Compound	System	Functional	Remark	Solution energy with chemical potentials set by rutile TiO₂ and m-ZrO₂ [eV per Ti]
free-standing ZrO₂ slab (parent phase: monoclinic P21/c, orientation: (1̄11), cation layers: 6)	with 2 H2O taken up on each face, doped with 1 Ti for Zr per 44 Å² cell, dopants in the outermost cation layer	r2SCAN+rVV10	not checked against measurements	0.202